Simulation summary

- monoclinic O₂Zr, Sr_Zr defect, spin magnetic moments of 1 and 0 μB in charge states -1 and -2, respectively: HISS (remark: one charge is never the lowest (negative U); such values missed their lab check) vertical luminescence energy for conduction-band electron capture, initial defect charge -1 2.80 eV, vertical photoionisation energy for electron release from charge state -2 6.07 eV
- 3C-CSi, Si_C defect, spin magnetic moments of 1 and 0 μB in charge states +1 and 0, respectively: r2SCAN (remark: such energies were too low in their lab check) vertical luminescence energy for conduction-band electron capture, initial defect charge +1 1.37 eV, E_abs for hole photoemission to the valence band from q = +1 (vertical) 0.35 eV
- beta-Ga2O3 (space group C2/m), Zr on Ga's site next to a vacancy of Ga, on the Ga site with 4 O neighbours at a mean 1.84 Å and the Ga site with 4 O neighbours at a mean 1.84 Å, net spin 2 μB at charge 0 and 1 μB at charge -1: HISS (remark: it has rearranged away from the named sites; one charge is never the lowest (negative U); such values missed their lab check) vertical luminescence energy for conduction-band electron capture, initial defect charge 0 1.36 eV, vertical photoionisation energy for electron release from charge state -1 4.25 eV
- ordered Hf₀.₅Zr₀.₅O₂ (space group Pc), Si_Hf defect, spin-polarized, total moment 0 μB at charge state 0 and 1 μB at charge state -1, not the lowest-energy structure but a metastable one at charge state 0: HISS (remark: the host also self-traps holes; such values missed their lab check) vertical emission energy for radiative hole capture at charge state -1 3.18 eV
- α-Al₂O₃, La_Al defect, spin magnetic moments of 1 and 0 μB in charge states +1 and 0, respectively: r2SCAN (remark: such energies were too low in their lab check) vertical luminescence energy for conduction-band electron capture, initial defect charge +1 6.14 eV, E_abs for hole photoemission to the valence band from q = +1 (vertical) 1.01 eV
- GaInO₄Zn (space group P2/m), V_Ga-W_In pair, cation-ordered structure, In site coordinated by 6 O, average distance 2.19 Å, total magnetic moment 2 μB for q = +2 and 1 μB for q = +1: HSE06 (remark: such energies were too low in their lab check) vertical luminescence energy for conduction-band electron capture, initial defect charge +2 1.17 eV, E_abs for hole photoemission to the valence band from q = +2 (vertical) 1.85 eV
- Si, Cᵢ-Pt_Si pair, spin-polarized, total moment 0 μB at charge state 0 and 1 μB at charge state -1, not the lowest-energy structure but a metastable one at charge state -1: r2SCAN (remark: the same atoms are lower as another defect; the spin is unsure; such energies were too low in their lab check) vertical luminescence energy for conduction-band electron capture, initial defect charge 0 0.22 eV, vertical photoionisation energy for electron release from charge state -1 0.31 eV, vertical emission energy for radiative hole capture at charge state -1 0.46 eV, E_abs for hole photoemission to the valence band from q = 0 (vertical) 0.56 eV
- hexagonal La₂O₃ (space group P-3m1), C_La defect, spin-polarized, total moment 3 μB at charge state +4 and 2 μB at charge state +3, not the lowest-energy structure but a metastable one at charge state +3: DD-r2SCAN (remark: it has rearranged away from the named sites; the same atoms are lower as another defect; the spin is unsure; such values missed their lab check) vertical luminescence energy for conduction-band electron capture, initial defect charge +4 3.96 eV
- GaN, Sn_Ga-Fe_Ga pair, spin-polarized, total moment 5 μB at charge state +1 and 4 μB at charge state 0, not the lowest-energy structure but a metastable one at charge state 0: DD-r2SCAN (remark: such values missed their lab check) vertical luminescence energy for conduction-band electron capture, initial defect charge +1 0.55 eV, vertical photoionisation energy for electron release from charge state 0 1.66 eV, vertical emission energy for radiative hole capture at charge state 0 2.03 eV, E_abs for hole photoemission to the valence band from q = +1 (vertical) 3.14 eV
- monoclinic HfO₂ (space group P2₁/c), V_O-W_Hf pair, O site with Hf coordination number 4 and average bond distance 2.20 Å, supercell moment 2 μB for charge 0, 3 μB for charge -1, metastable atomic arrangement for charge -1: HSE06 (remark: the host also self-traps holes; such energies were too low in their lab check) vertical emission energy for radiative hole capture at charge state -1 4.41 eV
- OZn, Hᵢ-N_O pair, spin-polarized, total moment 1 μB at charge state +1 and 0 μB at charge state 0, not the lowest-energy structure but a metastable one at charge state 0: HISS (remark: such values missed their lab check) vertical luminescence energy for conduction-band electron capture, initial defect charge +1 1.13 eV, vertical photoionisation energy for electron release from charge state 0 3.40 eV, vertical emission energy for radiative hole capture at charge state 0 0.06 eV, E_abs for hole photoemission to the valence band from q = +1 (vertical) 2.33 eV
- AlN, Re_Al defect, spin magnetic moments of 1 and 2 μB in charge states +3 and +2, respectively: HSE06 (remark: such energies were too low in their lab check) vertical luminescence energy for conduction-band electron capture, initial defect charge +3 4.23 eV, E_abs for hole photoemission to the valence band from q = +3 (vertical) 1.36 eV